DFT results

With DFT-PBE, we obtain for the (100) surface plane of PbSiO$_{4}$ (space group Pmn2$_{1}$, orthorhombic) (7.5 Å thick layer) (remark: doubtful: it includes the strain energy of another functional's geometry) a surface energy of 0.35 J m⁻².
Calculations on an atomically thin sheet of orthorhombic SnSe (space group Pnma, orthorhombic) (2 monolayers) with optB88-vdW yield a conduction-band effective mass of 0.19 m_e.
With DFT-PBEsol, we obtain for KNaTeO3 (space group P3) a mean high-frequency relative permittivity of 3.118, a long-wavelength index of refraction (isotropic average) of 1.766 and a signed birefringence (n$_{ε}$ − n$_{ω}$) of -0.084.
Calculations on Mn3VFe4Co4Si4 (space group P-43m) with DFT-PBE yield a net spin moment of 0.87 μB/atom.
With DFT-HSE06, we obtain for the (110) surface plane of B1 SrO (9.1 Å thick layer) an E$_{vac}$ − E$_{CBM}$ of 1.31 eV. In the lab, SrO (Fm-3m) shows an electron affinity of 1 eV.
With DFT-PBEsol, we obtain for Ga$_{5}$AlAs$_{6}$ (space group P1, triclinic) a unit cell dimension a of 4.028 Å, a cell length b of 6.963 Å and a c lattice constant of 10.63 Å.
With DFT-PBE, we obtain for substitutional tin on the aluminum site (Sn$_{\mathrm{Al}}$) in AlTaO$_{4}$ (space group I4$_{1}$md, tetragonal) (substituted fraction x = 1/6) a unit cell dimension a of 6.571 Å, a c lattice constant of 6.067 Å, a mean distance between the dopant and its 6 nearest neighbours of 2.093 Å and a volume change per atom of 2.933 %.
Calculations on the (11$\bar{2}$0) surface plane of Ga$_{2}$AlPAs$_{2}$ (space group P3m1, trigonal) (6.0 Å thick layer) with DFT-r2SCAN yield a calculated min. direct gap of 0.869 eV.
Calculations on substitutional zinc on the cobalt site (Zn$_{\mathrm{Co}}$) (7-fold site) in Co$_{9}$S$_{8}$ (space group I4/mmm, tetragonal) (substituted fraction x = 1/18) with DFT-PBEsol yield an electronic density of states near the Fermi level (within about 0.4 eV) of 0.520 states/eV per atom.
With PET-OMat-S (machine-learned potential), we obtain for Ga$_{3}$Al$_{3}$N$_{4}$P$_{2}$ (space group Cm, monoclinic) a compression modulus of 126 GPa.
With MACE-MPA-0+D3(BJ) (machine-learned potential), we obtain for Bi4S3Se3 (space group C2/m) an isotropic shear modulus μ (Hill approximation) of 16.63 GPa, a Young's modulus E in the Hill approximation of 43.13 GPa and a polycrystalline Poisson's ratio ν (Hill average) of 0.297.
With DFT-PBEsol, we obtain for a thin film exposing the (0001) face of Sb (≈7 Å thick, Sb → Sn substitution at the outermost Sb sites) an E$_{vac}$ − E$_{F}$ of 4.40 eV.